Q: What does vdW-DF give for GeSi2 (I41/amd)?
A: The atomic volume is 22.6 A^3/atom.

Task: estimate the r2SCAN+rVV10 result for SSeSn4Te2 (Pm).
Answer: atomic volume 29.3 A^3/atom

Task: estimate the PET-MAD-S 1.6+D3(BJ) (machine-learned potential) result for CdZnS2 (P3m1).
Answer: atomic volume 22.0 A^3/atom

Q: What does r2SCAN meta-GGA give for LiLaCdSbAs (Pmmm) (2 + 2 superlattice)?
A: The atomic volume is 24.1 A^3/atom.

Task: estimate the SevenNet-0 (machine-learned potential) result for C3N3Nb5Ta (P-62m) (superlattice period 2 + 2).
Answer: atomic volume 11.2 A^3/atom

Q: What does DFT (PBEsol) give for Al4SbAsBi2 (P-4m2) (1 + 1 superlattice)?
A: The atomic volume is 28.8 A^3/atom.

Q: What does EAM (force field) give for TiAl (P-6m2) (3 + 3 superlattice)?
A: The atomic volume is 17.2 A^3/atom.

Q: What does SevenNet-l3i5 (machine-learned potential) give for Co6NiPd (Pmn21) (superlattice period 2 + 2)?
A: The atomic volume is 11.5 A^3/atom.

Q: What does PET-OMat-S (machine-learned potential) give for ordered NiSe0.5S0.5 (P-6m2) (superlattice period 1 + 1)?
A: The atomic volume is 14.4 A^3/atom.

Task: estimate the PBE+D3 result for ordered Al0.5Ga0.5N (P3m1) (superlattice period 1 + 1).
Answer: atomic volume 11.1 A^3/atom

Q: What does DFT (PBEsol) give for Li4ZnFeO4 (P-3m1) (1 + 1 superlattice)?
A: The atomic volume is 8.6 A^3/atom.

Q: What does DFT (PBEsol) give for AlB2N4Sc (P3m1) (superlattice period 1 + 1)?
A: The atomic volume is 9.0 A^3/atom.